Ru(0001) slab with an ordered (2×2) overlayer of O adatoms in threefold hcp positions (¼ monolayer), surface Ru atom (bonded to 9 Ru, and to Cl of the adsorbate; 1.2 Å below the adsorbate-free surface's top heavy atom) beside intact adsorbed SiCl2, surface coverage 0.99 nm⁻² by r2SCAN on r2SCAN+rVV10 geometries (remark: a bond of the surface opens) → Bader charge of Ru (ground state) 0.11 e, Bader charge of Ru (with the core hole, counting its charge) -0.18 e